DFT results

We ran r2SCAN on Mg₃Ta₂N₄ (P6₃/mmc, #194) and found that its density is 7.80 g/cm³, its energy above competing phases is 129 meV/atom, its cohesive energy is 5.55 eV/atom and its states at Fermi level is 0.38 per eV per atom.

When Na2Ti5Se8 (C2/m) is calculated with r2SCAN, the density is 4.83 g/cm³, the energy above competing phases is 48 meV/atom, the cohesive energy is 4.39 eV/atom and the states at Fermi level is 0.33 per eV per atom.